First-principles data

AgFeSiO4 (space group I-4) by r²SCAN+U -> site magnetic moment (max.) 3.81 Bohr magnetons, μ0M 0.00 T, energy by which FM order is favored over the best competing order -6 meV per magnetic atom
SrScZrAs3 (space group P21/m) by r2SCAN -> enthalpy of formation -1.42 eV/atom
Sr2N2S (space group P4_2/mmc) by HSE06 -> theoretical minimum direct band gap 2.09 eV
Bi2RuO6 (space group C2/c), (10-1)-oriented surface by r2SCAN -> E_surf 0.78 J/m²
Cu5NbO4 (space group P4/n) by r2SCAN -> cell volume per atom 12.9 Å^3/atom
NiPd3 (space group P6_3/mmc) by PBEsol -> theoretical energy gap 0.00 eV
PdGeO3 (space group C2/c), no spin by r2SCAN -> enthalpy of formation -1.18 eV/atom
Ni2Cr2Se5 (space group P2_1/m) by r²SCAN+rVV10 -> cell volume per atom 18.3 Å^3/atom
Cu3ScO6 (space group P6_3mc) by r2SCAN -> volumetric mass density 5.12 g cm⁻³, cohesive energy 4.65 eV/atom
BeSb2 (space group R-3m) by r²SCAN+rVV10 -> enthalpy of formation 0.50 eV/atom
Cs6BaCl8 (space group Fm-3m) by HSE06 -> theoretical minimum direct band gap 6.20 eV
MgSc2TaS6 (space group P-31m) by r²SCAN+rVV10 (remark: the magnetic order is undecided) -> magnetization M 0.09 μB/atom